The reaction Si-O + H2O → Si-OH + H-O of one molecule with one Si-O bond in amorphous SiO2 (low density) (saddle-point geometry for one typical bond, originally r(Si–O) = 1.61 Å, θ(Si–O–Si) = 146°, CN(attacked Si) = 4 O, CN(leaving O) = 2 Si) was studied in r2SCAN+rVV10 (remark: the glass is a bond-switching model), where its magnitude of the imaginary frequency with all other glass atoms fixed equals 40 cm⁻¹, its separation between the Si under attack and the departing O equals 1.87 Å, its r(Si_attacked–O_molecule) equals 1.78 Å, its d(O_molecule–H_transferred) equals 1.45 Å and its interatomic distance between the departing O and the migrating H equals 1.06 Å.
Within r2SCAN+rVV10, the reaction Si-H + H2O → Si-OH + H2 of one molecule with one Si-H bond in amorphous SiC:H with a hydrogen content of 42 at.% (simulation cell Si40C44H60) (at one 1.48 Å bond picked as typical, with the attacked Si bonded to H at 1.48, C at 1.85, C at 1.87 and C at 1.89 Å, and the leaving H to 1 Si, at the transition state) (remark: the glass is a bond-switching model) is found to have a magnitude of the imaginary frequency with all other glass atoms fixed of 640 cm⁻¹, a separation between the Si under attack and the departing H of 1.64 Å, a r(Si_attacked–O_molecule) of 1.91 Å, a d(O_molecule–H_transferred) of 1.07 Å and a distance d between the departing hydrogen and the hydrogen being transferred of 1.26 Å.
The reaction Si-O + HF → Si-F + H-O of one molecule with one Si-O bond in methyl-terminated OSG (SiCOH) with Me/Si ≈ 0.67 (Si27C18O45H54 cell) (TS, one site selected for a low TS, site geometry: d(Si–O) = 1.63 Å, ∠Si–O–Si = 134°, neighbors: 3 O + 1 C (attacked Si), 2 Si (leaving O)) was studied in r2SCAN+rVV10 (remark: the glass is a bond-switching model; the highest of 2 saddles), where its magnitude of the imaginary frequency with all other glass atoms fixed equals 327 cm⁻¹, its separation between the Si under attack and the departing O equals 1.78 Å, its r(Si_attacked–F_molecule) equals 1.99 Å, its d(F_molecule–H_transferred) equals 1.32 Å and its interatomic distance between the departing O and the migrating H equals 1.08 Å.
Within r2SCAN+rVV10, the reaction Si-C + H2 → Si-H + H-C of one molecule with one Si-C bond in carbon-bridged OSG (SiCOH) with bridging CH2:O = 1:3 (model Si32C16O48H32) (transition structure for one typical scissile bond (originally 1.87 Å), attack at Si bearing 1 O and 3 C, leaving-group C attached to 2 H and 2 Si at 109°, 110° and 116° to the intact bond) (remark: the glass is a bond-switching model; other bonds change too) is found to have a magnitude of the imaginary frequency with all other glass atoms fixed of 699 cm⁻¹, a separation between the Si under attack and the departing C of 2.26 Å, a Si···H separation of the attacked centre and the guest molecule's attacking atom of 1.69 Å, a H(attacking)–H(transferred) distance of 1.17 Å and an interatomic distance between the departing C and the migrating H of 1.26 Å.
Within r2SCAN+rVV10, the reaction Si-C + H2O → Si-OH + H-C of one molecule with one Si-C bond in amorphous SiOCN with 11% H (modelled as Si40O40N18C10H14) (at one 1.88 Å bond picked as typical, with the attacked Si bonded to 2 O, 1 N and 1 C, and the leaving C to 2 H and 2 Si at angles of 106°, 106° and 129° to the bond, at the transition state) (remark: the glass is a bond-switching model) is found to have a magnitude of the imaginary frequency with all other glass atoms fixed of 1176 cm⁻¹, a separation between the Si under attack and the departing C of 2.13 Å, a r(Si_attacked–O_molecule) of 1.78 Å, a d(O_molecule–H_transferred) of 1.12 Å and an interatomic distance between the departing C and the migrating H of 1.47 Å.
Within r2SCAN+rVV10, the reaction Si-CH3 + NH3 → Si-NH2 + CH4 of one molecule with one Si-CH3 bond in a-SiCN:H (39 at.% H, Si36N22C28H54) (transition structure for one typical scissile bond (originally 1.87 Å), attack at Si bearing 1 N and 3 C, leaving-group C attached to 3 H and 1 Si at 105°, 113° and 116° to the intact bond) (remark: the glass is a bond-switching model) is found to have a magnitude of the imaginary frequency with all other glass atoms fixed of 690 cm⁻¹, a separation between the Si under attack and the departing C of 2.58 Å, a r(Si_attacked–N_molecule) of 1.83 Å, a d(N_molecule–H_transferred) of 1.10 Å and an interatomic distance between the departing C and the migrating H of 1.69 Å.
The reaction B-N + HF → B-F + H-N of one molecule with one B-N bond in amorphous SiBCN with 8 at.% H (Si28B24N54C8H10 model) (at one 1.46 Å bond picked as typical, with the attacked B bonded to 3 N, and the leaving N to 1 B and 2 Si at angles of 81° and 83° to the bond, at the transition state) was studied in r2SCAN+rVV10 (remark: the glass is a bond-switching model; the highest of 2 saddles; a higher saddle may lie on the way), where its magnitude of the imaginary frequency with all other glass atoms fixed equals 77 cm⁻¹, its separation between the B under attack and the departing N equals 1.50 Å, its r(B_attacked–F_molecule) equals 2.29 Å, its d(F_molecule–H_transferred) equals 1.06 Å and its interatomic distance between the departing N and the migrating H equals 1.42 Å.
The reaction Si-H + H2S → Si-SH + H2 of one molecule with one Si-H bond in hydrogenated amorphous silicon nitride (SiN:H) with 20% H (modelled as Si44N62H26) (at one 1.48 Å bond picked for a low product, with the attacked Si bonded to 1 H and 3 N, and the leaving H to 1 Si, at the transition state) was studied in r2SCAN+rVV10 (remark: the glass is a bond-switching model), where its magnitude of the imaginary frequency with all other glass atoms fixed equals 915 cm⁻¹, its separation between the Si under attack and the departing H equals 1.68 Å, its r(Si_attacked–S_molecule) equals 2.42 Å, its d(S_molecule–H_transferred) equals 1.49 Å and its distance d between the departing hydrogen and the hydrogen being transferred equals 1.23 Å.
Within r2SCAN+rVV10, the reaction Si-O + HCl → Si-Cl + H-O of one molecule with one Si-O bond in Si30C10O55H30 supercell representing OSG (SiCOH) with 1 terminal methyl per 3 Si (transition state for one representative 1.63 Å bond, attacked Si coordinated to 3 O and 1 C, leaving O coordinated to 2 Si at 144° to that bond) (remark: the glass is a bond-switching model; the highest of 2 saddles) is found to have a magnitude of the imaginary frequency with all other glass atoms fixed of 226 cm⁻¹, a separation between the Si under attack and the departing O of 1.91 Å, a r(Si_attacked–Cl_molecule) of 2.26 Å, a d(Cl_molecule–H_transferred) of 3.02 Å and an interatomic distance between the departing O and the migrating H of 0.97 Å.